| Crystal | Space group | System | Theory | Surface energy per unit area [J/m^2] |
|---|---|---|---|---|
| Sc2In2AlN5 | Imm2 | (010) surface, 9.2 Å film | PBE | 0.82 |
| GaAlInP₃ | P3m1, trigonal | (112̄0) face, 4.0 Å thick layer | r2SCAN+D3(BJ)-ATM | 0.77 |
| ordered In₀.₅Ga₀.₅P | R3̄m, rhombohedral | (112̄0) face, 7.5 Å thick layer | SevenNet-0 (machine-learned potential) | 0.48 |
| Zn₃SeTe₂ | P3m1, trigonal | (112̄0) face, 4.2 Å thick layer | PET-MAD-S 1.6 (machine-learned potential) | 0.29 |